{"compound": "intermediate minimum along the reaction coordinate for Cd–Te scission by HF in the water-solvated CdTe model cluster Cd(OH)(H2O)2-TeH", "system": "3 further explicit waters, etchant at 1 mol/L, a path on which the metal first binds the new group; at this point: with the bond whole and a new group other than water on the metal", "method": "B3LYP-D4/C-PCM", "cadmium–tellurium separation along the bond to the leaving group [Å]": 2.740, "length of the new Cd-F bond [Å]": 2.275, "∠(new ligand–central atom–leaving group) [deg]": 128}